{"formula": "monoclinic Ga2AlP3", "sg": "Cc", "xc": "r²SCAN", "average bond length from P to its 4 closest atoms [Å]": 2.364}
{"formula": "α-Ge", "case": "(110) facet, 4.0-Å-thick slab passivated with hydrogen", "xc": "GGA-PBE", "electron affinity (EA) [eV]": 3.2}
{"formula": "rhombohedral ordered InP0.5As0.5", "sg": "R-3m", "xc": "r²SCAN", "lattice parameter a [Å]": 3.934, "lattice parameter c [Å]": 19.58, "ρ [g/cm³]": 6.370, "average nearest-neighbour interatomic distance [Å]": 2.776, "minimum interatomic distance [Å]": 2.755}
{"formula": "trigonal ordered In0.5Ga0.5S0.5Se0.5", "sg": "P3m1", "case": "neutral antisite Se on the S sublattice (SeS) (next to 3 In), supercell size: 32 atoms", "xc": "PBE0", "calculated largest eigenvalue gap in the neighborhood of the Fermi level [eV]": 1.986, "calculated energy gap between occupied and unoccupied states [eV]": 1.986}